Calculated properties

## Y2C2IBr, sheet
r2SCAN results
DOS within ~0.4 eV of E_F: 0.236 states/eV per atom

## orthorhombic SiC in Imm2
LDA results
remark: doubtful: the gap is so narrow that the bands may be inverted
harmonic mean of the directional hole effective masses: 0.474 m_e
lab value: SiC (phase not stated): hole mass = 1 m_e

## rhombohedral NaBiSeTe in R3m
PW91 results
remark: doubtful
harmonic mean of the directional hole effective masses: 0.755 m_e

## orthorhombic ordered Sr0.5Ca0.5H2 in Pmc21
PBEsol results
a-axis length: 3.676 Å
b lattice parameter: 6.946 Å
c: 6.023 Å
mass per unit volume: 2.845 g cm⁻³
average distance from each atom to its closest neighbor: 2.333 Å
shortest interatomic distance: 2.227 Å

## alpha-TiCl3 in R-3
optB88-vdW results
net magnetic moment μ: 0.25 μB per atom

## orthorhombic CuBiSCl2 in Cmcm, (100) face, 4.0 Å thin film
PET-MAD-S 1.6 (machine-learned potential) results
surface energy: 0.20 J/m²

## orthorhombic MoW2O9 in Cmmm
PBE results
highest Γ-point phonon frequency of the simulation cell: 935.3 cm⁻¹

## trigonal InGaAlN3 in P3m1
r2SCAN results
calculated max. energy gap near E_F: 1.123 eV
calculated ε(lowest unoccupied) − ε(highest occupied): 1.123 eV

## monoclinic Cd4S2SeTe in Pm
PBEsol results
calculated band gap: 0.21 eV

## MgScGaO4 in R3m
r2SCAN results
a-axis length: 3.304 Å
c: 25.06 Å

## SnPtSeS3, sheet
WC results
remark: doubtful
EA: 4.60 eV

## tetragonal CaPd2As2 in I4/mmm, (100) face, 4.3 Å thin film
PBEsol results
DOS within ~0.2 eV of E_F: 0.380 states/eV per atom

## rhombohedral ZnHfSb2 in R3m, (11-20) face, 4.5 Å thin film
PBE results
valence band maximum below the vacuum level: 4.97 eV

## rock-salt YN in Fm-3m, (110) surface, 8.6 Å film
r2SCAN results
surface energy: 2.54 J/m²

## MnP-type NiGe, (001) face, 11.5 Å thin film
r2SCAN results
DOS within ~0.2 eV of E_F: 0.425 states/eV per atom

## trigonal Te in P3121, bromine substitutional (Br_Te), substitution level 1/27
PBEsol+D3(BJ) results
calculated ε(lowest unoccupied) − ε(highest occupied): 0.000 eV